DFT results

With LC-ωPBE-D3(BJ)/SMD//B3LYP-D4, we obtain for the aqueous cleavage of the Si-H bond of Si(SiH3)(CH3)(OH)-H (a cluster model of silicon with carbon) by F⁻ (3 further explicit waters, etchant at 1 mol/L, associative path) (remark: this method missed its lab check) a Gibbs energy of the reactant complex relative to the separated reactants (25 °C) of 23.3 kJ/mol, a Gibbs energy of the first intermediate relative to the separated reactants (adduct, 25 °C) of 53.0 kJ/mol, a Gibbs energy of the second transition state relative to the separated reactants (Si-H breaks, 25 °C) of 94.3 kJ/mol, a Gibbs energy of the second intermediate relative to the separated reactants (with the bond broken and a new group on the center, 25 °C) of 77.1 kJ/mol and a Gibbs energy of the product complex relative to the separated reactants (25 °C) of -45.7 kJ/mol.
With r2SCAN-D4/SMD//B3LYP-D4, we obtain for the aqueous oxidation of the Si-H bond of Si(NH2)3-H (a cluster model of hydrogen-rich nitride or polysilazane) by H2O2 (3 further explicit waters, etchant at 1 mol/L, multistep oxidation) (remark: this method missed its lab check) a Gibbs energy of the reactant complex relative to the separated reactants (25 °C) of 4.1 kJ/mol, a Gibbs energy of the first intermediate relative to the separated reactants (adduct, 25 °C) of -25.9 kJ/mol, a Gibbs energy of the second transition state relative to the separated reactants (H transfer, 25 °C) of -17.0 kJ/mol, a Gibbs energy of the second intermediate relative to the separated reactants (adduct, 25 °C) of -17.1 kJ/mol, a Gibbs energy of the third transition state relative to the separated reactants (Si-O forms, 25 °C) of 33.0 kJ/mol and a Gibbs energy of the third intermediate relative to the separated reactants (adduct, 25 °C) of 27.0 kJ/mol.
Calculations on aqueous Si-O bond scission in Si(CH3)3-OSiH3 (low-k OSG cluster model) by 2 HF (3 further explicit waters, etchant at 1 mol/L, its parts already together, direct path with no adduct) with ωB97M-V/SMD//B3LYP-D4 (remark: this method missed its lab check) yield a Gibbs energy of the reactant complex relative to the separated reactants (25 °C) of 27.8 kJ/mol, a Gibbs energy of the transition state relative to the separated reactants (Si-F forms, Si-O breaks and 5 H transfers, 25 °C) of 88.3 kJ/mol and a Gibbs energy of the product complex relative to the separated reactants (25 °C) of 16.5 kJ/mol.
With ωB97M-V/SMD//B3LYP-D4, we obtain for Si–Si scission by H2O(l) at SiH2-Si in a Si(100) cluster model (edge site, H-terminated Si10 cage) (3 further explicit waters, in pure water, direct path with no adduct) (remark: this method missed its lab check) a Gibbs energy of the reactant complex relative to the separated reactants (25 °C) of 20.8 kJ/mol, a Gibbs energy of the intermediate relative to the separated reactants (with the bond broken and a new group on the center, 25 °C) of 102.1 kJ/mol, a Gibbs energy of the second transition state relative to the separated reactants (2 H transfers, 25 °C) of 105.5 kJ/mol and a Gibbs energy of the product complex relative to the separated reactants (25 °C) of -26.7 kJ/mol.
Calculations on NH3-assisted water attack on Si(SiH3)3–Br (molecular model of halogen-etched silicon) with Si–Br bond rupture in aqueous solution (3 further explicit waters, etchant at 1 mol/L, direct path with no adduct) with ωB97M-V/SMD//B3LYP-D4 (remark: this method missed its lab check) yield a Gibbs energy of the reactant complex relative to the separated reactants (25 °C) of 28.0 kJ/mol and a Gibbs energy of the product complex relative to the separated reactants (25 °C) of -45.3 kJ/mol.
With ωB97M-V/SMD//B3LYP-D4, we obtain for the aqueous cleavage of the Si-Si bond of Si(OH)-Si across the dimer of a nine-atom cage cut from Si(100) and capped with H (a cluster model of silicon) by HF (3 further explicit waters, etchant at 1 mol/L, associative path) (remark: this method missed its lab check) a Gibbs energy of the reactant complex relative to the separated reactants (25 °C) of 20.2 kJ/mol, a Gibbs energy of the first intermediate relative to the separated reactants (adduct, 25 °C) of 54.6 kJ/mol, a Gibbs energy of the second transition state relative to the separated reactants (Si-Si breaks, 25 °C) of 56.0 kJ/mol, a Gibbs energy of the second intermediate relative to the separated reactants (with the bond broken and a new group on the center, 25 °C) of 49.9 kJ/mol, a Gibbs energy of the third transition state relative to the separated reactants (2 H transfers, 25 °C) of 51.5 kJ/mol and a Gibbs energy of the product complex relative to the separated reactants (25 °C) of -87.4 kJ/mol.
Calculations on the reaction of the silicon oxynitride model cluster Si(NHSiH3)(OSiH3)(OH)-NHSiH3 with HF in water to break the Si–N bond (3 further explicit waters, etchant at 1 mol/L, associative path) with LC-ωPBE-D3(BJ)/SMD//B3LYP-D4 (remark: this method missed its lab check) yield a Gibbs energy of the reactant complex relative to the separated reactants (25 °C) of 34.4 kJ/mol, a Gibbs energy of the first transition state relative to the separated reactants (Si-F forms, 25 °C) of 52.5 kJ/mol, a Gibbs energy of the first intermediate relative to the separated reactants (adduct, 25 °C) of -2.3 kJ/mol, a Gibbs energy of the second intermediate relative to the separated reactants (adduct, 25 °C) of -2.8 kJ/mol, a Gibbs energy of the second transition state relative to the separated reactants (Si-N breaks, 25 °C) of 10.0 kJ/mol and a Gibbs energy of the product complex relative to the separated reactants (25 °C) of -13.2 kJ/mol.
With r2SCAN-D4/SMD//B3LYP-D4, we obtain for the Ge–H oxidation reaction of GeH2(GeH3)-H (a model cluster for germanium) with the HO2⁻ ion in aqueous solution (3 further explicit waters, etchant at 1 mol/L, one-step oxidation) (remark: this method missed its lab check) a Gibbs energy of the reactant complex relative to the separated reactants (25 °C) of 20.0 kJ/mol, a Gibbs energy of the transition state relative to the separated reactants (Ge-O forms, H-O forms, Ge-H breaks and O-O breaks, 25 °C) of 82.8 kJ/mol and a Gibbs energy of the product complex relative to the separated reactants (25 °C) of -336.2 kJ/mol.
Calculations on the Ga-As bond-breaking step in wet etching of GaAs (modeled by the Ga(OH)2(H2O)-AsH2 cluster) by liquid water (2 further explicit waters, in pure water, hydrolysis) with PBE0-D3(BJ)/SMD//B3LYP-D4 (remark: this method missed its lab check; includes the metal's uptake of water; the metal may hold too few waters) yield a Gibbs energy of the reactant complex relative to the separated reactants (25 °C) of -9.1 kJ/mol, a Gibbs energy of the first transition state relative to the separated reactants (H transfer, 25 °C) of 60.2 kJ/mol, a Gibbs energy of the intermediate relative to the separated reactants (with the bond whole and no new group other than water on the metal, 25 °C) of 27.3 kJ/mol and a Gibbs energy of the product complex relative to the separated reactants (25 °C) of 11.4 kJ/mol.
Calculations on the aqueous oxidation of the Si-Si bond of Si(OSiH3)(SiH3)(OH)-SiH3 (a cluster model of silicon with oxygen) by H2O2 (3 further explicit waters, etchant at 1 mol/L, multistep oxidation) with r2SCAN-D4/SMD//B3LYP-D4 (remark: this method missed its lab check) yield a Gibbs energy of the reactant complex relative to the separated reactants (25 °C) of 18.8 kJ/mol, a Gibbs energy of the first transition state relative to the separated reactants (Si-O forms and 3 H transfers, 25 °C) of 57.2 kJ/mol, a Gibbs energy of the intermediate relative to the separated reactants (adduct, 25 °C) of 61.7 kJ/mol, a Gibbs energy of the second transition state relative to the separated reactants (Si-O forms, Si-Si breaks, O-O breaks and 3 H transfers, 25 °C) of 53.0 kJ/mol and a Gibbs energy of the product complex relative to the separated reactants (25 °C) of -521.7 kJ/mol.
With LC-ωPBE-D3(BJ)/SMD//B3LYP-D4, we obtain for Si–O bond cleavage in SiH(OSiH3)2–OSiH3 (HSQ cluster model) by HF in aqueous solution (3 further explicit waters, etchant at 1 mol/L, associative path) (remark: this method missed its lab check) a Gibbs energy of the reactant complex relative to the separated reactants (25 °C) of 42.0 kJ/mol, a Gibbs energy of the first transition state relative to the separated reactants (Si-F forms and H transfer, 25 °C) of 61.9 kJ/mol, a Gibbs energy of the first intermediate relative to the separated reactants (adduct, 25 °C) of 53.2 kJ/mol, a Gibbs energy of the second intermediate relative to the separated reactants (adduct, 25 °C) of 49.3 kJ/mol, a Gibbs energy of the third transition state relative to the separated reactants (Si-O breaks, 25 °C) of 51.7 kJ/mol and a Gibbs energy of the product complex relative to the separated reactants (25 °C) of 30.3 kJ/mol.
Calculations on the breaking of the Si-N bond by H2PO4⁻(aq) in SiN_x modeled as the cluster Si(NHSiH3)3-NH2 (3 further explicit waters, etchant at 1 mol/L, associative path) with PBE0-D3(BJ)/SMD//B3LYP-D4 (remark: this method missed its lab check) yield a Gibbs energy of the reactant complex relative to the separated reactants (25 °C) of 6.4 kJ/mol, a Gibbs energy of the first transition state relative to the separated reactants (Si-O forms, 25 °C) of 37.8 kJ/mol, a Gibbs energy of the intermediate relative to the separated reactants (adduct, 25 °C) of -8.5 kJ/mol, a Gibbs energy of the second transition state relative to the separated reactants (Si-N breaks, 25 °C) of -3.1 kJ/mol and a Gibbs energy of the product complex relative to the separated reactants (25 °C) of -58.4 kJ/mol.
With LC-ωPBE-D3(BJ)/SMD//B3LYP-D4, we obtain for the aqueous oxidation of the Si-Si bond of SiH2-Si on an edge of a ten-atom cage cut from silicon and capped with H, as on a (100) face (a cluster model of silicon) by peracetic acid (3 further explicit waters, etchant at 1 mol/L, one-step oxidation) (remark: this method missed its lab check) a Gibbs energy of the reactant complex relative to the separated reactants (25 °C) of 21.5 kJ/mol, a Gibbs energy of the transition state relative to the separated reactants (2 Si-O bonds form, Si-Si breaks, O-O breaks and H transfer, 25 °C) of 142.0 kJ/mol and a Gibbs energy of the product complex relative to the separated reactants (25 °C) of -437.9 kJ/mol.
Calculations on water-mediated B–F bond cleavage in aqueous [B(OH)2F–F]⁻ (3 further explicit waters, in pure water, dissociative path) with ωB97M-V/C-PCM//B3LYP-D4 (remark: this method missed its lab check) yield a Gibbs energy of the reactant complex relative to the separated reactants (25 °C) of 6.1 kJ/mol, a Gibbs energy of the first transition state relative to the separated reactants (B-F breaks, 25 °C) of 52.5 kJ/mol, a Gibbs energy of the intermediate relative to the separated reactants (with the bond broken and nothing in its place, 25 °C) of 22.4 kJ/mol, a Gibbs energy of the second transition state relative to the separated reactants (B-O forms, 25 °C) of 52.7 kJ/mol and a Gibbs energy of the product complex relative to the separated reactants (25 °C) of 29.0 kJ/mol.
Calculations on the reaction of H3PO4 with MoO2(OH)–OMoO2OH (model compound for MoO3) that cleaves the Mo–O linkage in aqueous solution (3 further explicit waters, etchant at 1 mol/L, a path on which the metal first binds the new group) with LC-ωPBE-D3(BJ)/SMD//B3LYP-D4 (remark: this method missed its lab check; includes the metal's uptake of water; the metal may hold too few waters; forms with a further bridge, which can be much lower, were left out) yield a Gibbs energy of the reactant complex relative to the separated reactants (25 °C) of 1.4 kJ/mol, a Gibbs energy of the first transition state relative to the separated reactants (Mo-O forms, 25 °C) of 15.2 kJ/mol, a Gibbs energy of the intermediate relative to the separated reactants (with the bond whole and a new group other than water on the metal, 25 °C) of 9.9 kJ/mol, a Gibbs energy of the second transition state relative to the separated reactants (Mo-O breaks, 25 °C) of 21.4 kJ/mol and a Gibbs energy of the product complex relative to the separated reactants (25 °C) of 10.1 kJ/mol.
Calculations on In–O bond rupture by aqueous HF attack on indium silicate modeled as the [In(OH)3–OSi(OH)3]⁻ cluster (3 further explicit waters, etchant at 1 mol/L, a path on which the metal first binds the new group) with PBE0-D3(BJ)/SMD//B3LYP-D4 (remark: this method missed its lab check; includes the metal's uptake of water; the metal may hold too few waters; forms with a further bridge, which can be much lower, were left out) yield a Gibbs energy of the reactant complex relative to the separated reactants (25 °C) of -26.8 kJ/mol, a Gibbs energy of the first transition state relative to the separated reactants (In-F forms, 25 °C) of -4.3 kJ/mol, a Gibbs energy of the first intermediate relative to the separated reactants (with the bond whole and a new group other than water on the metal, 25 °C) of -33.3 kJ/mol, a Gibbs energy of the second transition state relative to the separated reactants (2 H transfers, 25 °C) of -3.4 kJ/mol, a Gibbs energy of the second intermediate relative to the separated reactants (with the bond whole and a new group other than water on the metal, 25 °C) of -17.6 kJ/mol and a Gibbs energy of the third transition state relative to the separated reactants (In-O breaks, 25 °C) of -9.2 kJ/mol.
With ωB97M-V/SMD//B3LYP-D4, we obtain for the aqueous cleavage of the Si-H bond of Si(SiH3)(NH2)(OH)-H (a cluster model of silicon with nitrogen) by F⁻ (3 further explicit waters, etchant at 1 mol/L, associative path) (remark: this method missed its lab check) a Gibbs energy of the reactant complex relative to the separated reactants (25 °C) of 27.9 kJ/mol, a Gibbs energy of the first transition state relative to the separated reactants (Si-F forms, 25 °C) of 68.7 kJ/mol, a Gibbs energy of the first intermediate relative to the separated reactants (adduct, 25 °C) of 33.9 kJ/mol, a Gibbs energy of the second transition state relative to the separated reactants (H transfer, 25 °C) of 63.0 kJ/mol, a Gibbs energy of the second intermediate relative to the separated reactants (adduct, 25 °C) of 31.3 kJ/mol and a Gibbs energy of the third transition state relative to the separated reactants (Si-O forms, 25 °C) of 63.4 kJ/mol.
With r2SCAN-D4/SMD//B3LYP-D4, we obtain for the Si-Ge bond-breaking step in wet etching of SiGe (modeled by the Si(GeH3)(OH)2-GeH3 cluster) by liquid water (3 further explicit waters, in pure water, associative path) (remark: this method missed its lab check) a Gibbs energy of the reactant complex relative to the separated reactants (25 °C) of 5.0 kJ/mol, a Gibbs energy of the first intermediate relative to the separated reactants (adduct, 25 °C) of 58.7 kJ/mol, a Gibbs energy of the second transition state relative to the separated reactants (Si-Ge breaks, 25 °C) of 65.4 kJ/mol, a Gibbs energy of the second intermediate relative to the separated reactants (with the bond broken and a new group on the center, 25 °C) of 42.9 kJ/mol and a Gibbs energy of the product complex relative to the separated reactants (25 °C) of -76.9 kJ/mol.
Calculations on the oxidative reaction of H2O2 with the Si–H bond of Si(GeH3)2(SiH3)–H (a molecular model of SiGe) in aqueous medium (3 further explicit waters, etchant at 1 mol/L, multistep oxidation) with ωB97M-V/SMD//B3LYP-D4 (remark: this method missed its lab check) yield a Gibbs energy of the reactant complex relative to the separated reactants (25 °C) of 30.4 kJ/mol, a Gibbs energy of the intermediate relative to the separated reactants (adduct, 25 °C) of 106.4 kJ/mol, a Gibbs energy of the second transition state relative to the separated reactants (H-O forms, Si-H breaks and O-O breaks, 25 °C) of 144.3 kJ/mol and a Gibbs energy of the product complex relative to the separated reactants (25 °C) of -383.0 kJ/mol.
With r2SCAN-D4/SMD//B3LYP-D4, we obtain for the aqueous cleavage of the Si-N bond of Si(NH2)(OH)2-NHSiH3 (a cluster model of silicon nitride) by H3PO4 (3 further explicit waters, etchant at 1 mol/L, associative path) (remark: this method missed its lab check) a Gibbs energy of the reactant complex relative to the separated reactants (25 °C) of -23.5 kJ/mol, a Gibbs energy of the first transition state relative to the separated reactants (Si-O forms, 25 °C) of 0.7 kJ/mol, a Gibbs energy of the first intermediate relative to the separated reactants (adduct, 25 °C) of -41.3 kJ/mol, a Gibbs energy of the second transition state relative to the separated reactants (H transfer, 25 °C) of -21.5 kJ/mol, a Gibbs energy of the second intermediate relative to the separated reactants (adduct, 25 °C) of -42.9 kJ/mol and a Gibbs energy of the third transition state relative to the separated reactants (Si-N breaks, 25 °C) of -21.7 kJ/mol.
Calculations on the aqueous Si(OH)3-OSiF3 + F⁻ reaction (Si–O cleavage, SiO2 cluster model) (3 further explicit waters, etchant at 1 mol/L, associative path) with LC-ωPBE-D3(BJ)/SMD//B3LYP-D4 (remark: this method missed its lab check) yield a Gibbs energy of the reactant complex relative to the separated reactants (25 °C) of 11.1 kJ/mol, a Gibbs energy of the first transition state relative to the separated reactants (Si-F forms, 25 °C) of 34.9 kJ/mol, a Gibbs energy of the intermediate relative to the separated reactants (adduct, 25 °C) of 6.9 kJ/mol, a Gibbs energy of the second transition state relative to the separated reactants (Si-O breaks, 25 °C) of 34.3 kJ/mol and a Gibbs energy of the product complex relative to the separated reactants (25 °C) of -2.7 kJ/mol.
With ωB97M-V/C-PCM//B3LYP-D4, we obtain for SiH(SiH3)2-H + H2O (aqueous Si–H cleavage, NH3-assisted, Si cluster model) (3 further explicit waters, etchant at 1 mol/L, associative path) (remark: this method missed its lab check) a Gibbs energy of the reactant complex relative to the separated reactants (25 °C) of 34.9 kJ/mol, a Gibbs energy of the first transition state relative to the separated reactants (Si-O forms and H transfer, 25 °C) of 79.7 kJ/mol, a Gibbs energy of the intermediate relative to the separated reactants (adduct, 25 °C) of 74.7 kJ/mol, a Gibbs energy of the second transition state relative to the separated reactants (Si-H breaks and H transfer, 25 °C) of 100.0 kJ/mol and a Gibbs energy of the product complex relative to the separated reactants (25 °C) of -21.7 kJ/mol.
Calculations on the aqueous cleavage of the Sn-O bond of Sn(CH3)(OH)2-OSn(OH)2CH3 (a cluster model of a tin-oxo resist) by HBr (3 further explicit waters, etchant at 1 mol/L, its parts already together, a path on which the metal first binds the new group) with PBE0-D3(BJ)/SMD//B3LYP-D4 (remark: this method missed its lab check; includes the metal's uptake of water; the metal may hold too few waters; forms with a further bridge, which can be much lower, were left out) yield a Gibbs energy of the reactant complex relative to the separated reactants (25 °C) of -38.7 kJ/mol, a Gibbs energy of the first transition state relative to the separated reactants (Sn-Br forms, 25 °C) of -16.1 kJ/mol, a Gibbs energy of the intermediate relative to the separated reactants (with the bond whole and a new group other than water on the metal, 25 °C) of -57.4 kJ/mol and a Gibbs energy of the product complex relative to the separated reactants (25 °C) of -40.3 kJ/mol.
Calculations on the reaction of H2SO4 with In(OH)2(H2O)–PH2 (model compound for InP) that cleaves the In–P linkage in aqueous solution (3 further explicit waters, etchant at 1 mol/L, its parts already together, a path on which the metal first binds the new group) with PBE0-D3(BJ)/SMD//B3LYP-D4 (remark: this method missed its lab check; includes the metal's uptake of water; the metal may hold too few waters) yield a Gibbs energy of the reactant complex relative to the separated reactants (25 °C) of -81.1 kJ/mol, a Gibbs energy of the first transition state relative to the separated reactants (In-O forms, 25 °C) of -64.6 kJ/mol, a Gibbs energy of the first intermediate relative to the separated reactants (with the bond whole and a new group other than water on the metal, 25 °C) of -91.8 kJ/mol, a Gibbs energy of the second transition state relative to the separated reactants (2 H transfers, 25 °C) of -13.3 kJ/mol, a Gibbs energy of the second intermediate relative to the separated reactants (with the bond whole and a new group other than water on the metal, 25 °C) of -58.8 kJ/mol and a Gibbs energy of the third transition state relative to the separated reactants (In-P breaks, 25 °C) of -24.4 kJ/mol.